Calculated properties

According to DFT (r2SCAN), Ba$_{2}$Sc$_{2}$(B$_{2}$O$_{5}$)(BO$_{3}$)$_{2}$ [C2/c, no. 15] has a mean phonon frequency (Ba) of 94 cm-1, a mean phonon frequency (Sc) of 285 cm-1, a mean phonon frequency (B) of 894 cm-1 and a mean phonon frequency (O) of 480 cm-1.
According to DFT (r2SCAN), lithium metaborate dihydrate (LiB(OH)$_{4}$) [Pbca, no. 61] has a mean phonon frequency (Li) of 423 cm-1, a mean phonon frequency (H) of 1738 cm-1, a mean phonon frequency (B) of 854 cm-1 and a mean phonon frequency (O) of 489 cm-1.
At the DFT (r2SCAN) level, Sc$_{3}$IrO$_{6}$ [R-3, no. 148] shows a mean phonon frequency (Sc) of 283 cm-1, a mean phonon frequency (Ir) of 176 cm-1 and a mean phonon frequency (O) of 449 cm-1.
At the DFT (r2SCAN) level, YOF [Pnma] shows a mean phonon frequency (Y) of 202 cm-1, a mean phonon frequency (O) of 441 cm-1 and a mean phonon frequency (F) of 254 cm-1.